First-principles data

Compound  Space group  Case  Theory  Remark  Result
Hf2Ni2BiSb  C2/m  -  HSE06+D3(BJ)  doubtful: it includes the strain energy of another functional's geometry  ΔE_mix vs. Pmma HfNiBi and Pmma HfNiSb -2.253 meV/atom
Ag4Al3  I4mm  -  HSEsol  -  D(E) averaged from about 0.4 eV below to about 0.4 eV above EF 0.286 states/eV per atom
BaMg2As2  I4/mmm  neutral V_{As}, 45-atom supercell  r2SCAN  -  average outward relaxation of the first-neighbor shell around the defect 0.005 Å; maximum host-atom displacement Δr_max 0.160 Å
ScIn3Al4N8  P3m1  Cd_{Al} (site 2 of 4), 8.33% Cd substitution  SCAN  doubtful  net μ_spin per cell 0.484 μB; highest spin moment of any atom 0.070 μB
Ta2PTe7I2  P1  closely spaced dopants  HSE06+D3(BJ)  doubtful: it includes the strain energy of another functional's geometry  pair binding energy (negative = bound) -0.672 eV
YHf2Rh3(110) surface  P4/mmm  9.1 Å slab  HISS  -  D(E) averaged from about 0.2 eV below to about 0.2 eV above EF 0.489 states/eV per atom
wurtzite BP  P63mc  Co substituting for B, 1 in 24  LDA  -  computed E_LUMO − E_HOMO 0.183 eV
VO(100) surface  P4/nmm  9.8 Å slab  WC  doubtful: it includes the strain energy of another functional's geometry  E_surf 1.09 J m⁻²